Calculated properties

Task: estimate the r2SCAN result for neutral V_Te (site 8 of 9) in a sheet of Bi2Sb4Te9 (30-atom cell) (remark: doubtful).
Answer: ionization energy 5.07 eV

Q: What does LDA give for the (110) surface of B2 NiAl (space group Pm-3m) (18.4 Å film) (remark: doubtful: it includes the strain energy of another functional's geometry)?
A: The surface energy is 2.03 J/m2.

Task: estimate the PBEsol result for the (010) surface of WZrSi2 (space group Pmc21) (10.0 Å film).
Answer: surface energy 2.18 J/m2

Q: What does r2SCAN give for ordered InP0.4As0.6 (space group R3m)?
A: The hole mass (harmonic mean over directions) is 0.087 m_e.

Task: estimate the r²SCAN+D3(BJ) result for O_F in LiF (space group Fm-3m) (1 in 27).
Answer: substitution energy 5.02 eV

Q: What does PBE+D3(BJ) give for FeOCl-type TiNBr?
A: The calculated widest gap near the Fermi level is 0.583 eV and the calculated gap between filled and empty levels is 0.583 eV.

Q: What does PBE+D3(BJ) give for a sheet of BaSnF4 (space group P4/nmm) (1 layer)?
A: The energy of formation is -3.10 eV/atom.

Q: What does HSEsol give for Sb_S (site 1 of 2) in a sheet of ordered GeS0.5Se0.5 (12.5% Sb) (remark: doubtful)?
A: The net spin moment of the cell is 1 μB.

Task: estimate the PBEsol result for a (0 1 0)-oriented surface of SrSO3 (space group P2_1/m) (7.9 Å film).
Answer: electron affinity 1.77 eV

As measured, CaF2 (fluorite, Fm-3m) has a smallest direct gap of 11.7 eV (single crystal, Γ15-Γ1 interband transition, above exciton peak, reflection spectra).
Q: What does HSE06@PBE give for CaF2 (space group Pmc2_1)?
A: The calculated smallest direct gap is 9.103 eV.

Q: What does r2SCAN give for Si6GeC5 (space group Pm) (remark: doubtful: it includes the strain energy of another functional's geometry)?
A: The energy of mixing from SiGe and SiC in the Pm structure is -52.66 meV/atom.

Task: estimate the PBEsol result for a (1 1 0)-oriented surface of TaTiC2 (space group P4/mmm) (4.4 Å film).
Answer: density of states within about 0.2 eV of the Fermi level 0.366 states/eV per atom